Computed values

Q: What does DFT-r2SCAN give for ClMoO₄Sc (No. 12)?
A: The number of electrons in occupied 3p states per Cl atom is 5.5 and the centre of gravity of the occupied Cl 3p states with respect to the top of the valence band is -0.91 eV.

Q: What does DFT-r2SCAN give for ordered AgGa₂.₅Al₂.₅ (No. 12)?
A: The hyperbolic bandwidth is 0.00 eV and the average interband dielectric loss factor ε″ over the 800–2500 nm band is 100.

Q: What does DFT-r2SCAN give for CdFNa₂O₄P (No. 62)?
A: The b-axis hole effective mass is 0.90 m₀, the a-axis hole effective mass is 4.6 m₀ and the m_h* along c is 46 m₀.

Task: estimate the r2SCAN+rVV10 result for AuBi (No. 225).
Answer: CIELAB lightness L* 92, a* 0.00, CIELAB b* (+ yellow, − blue) -2 and C*_ab 2

Task: estimate the DFT-r2SCAN result for Ti3Al5 (P4/mmm).
Answer: ε_2 at 0.5 eV excluding the intraband (Drude) term 61, ε_2 at 0.75 eV excluding the intraband (Drude) term 57, ε_2 at 1 eV excluding the intraband (Drude) term 38, ε_2 at 1.25 eV excluding the intraband (Drude) term 31, ε_2 at 1.5 eV excluding the intraband (Drude) term 26 and ε_2 at 2 eV excluding the intraband (Drude) term 21

Task: estimate the r2SCAN+U result for O₈W₃ (No. 55).
Answer: density of states at the Fermi level 0.068 per eV per atom

Q: What does DFT-r2SCAN give for Pd5Au5Al2 (C2/m)?
A: The abs. cross section per particle volume (small sphere in water, 400–700 nm) is 23 μm²/μm³ and the abs. cross section per particle volume (small sphere in water, 700–1350 nm) is 4.7 μm²/μm³.

Task: estimate the DFT-r2SCAN result for AgAu₁₂Pd₅ (No. 12).
Answer: cell volume per atom 16.7 Å3/atom